Simulation summary

With HSE06+D3(BJ), we obtain for a two-dimensional structure of PtSSe in #164 (layer number N = 1) (remark: doubtful: this k-mesh is coarse for a metal) a conduction band minimum below the vacuum level of 4.67 eV.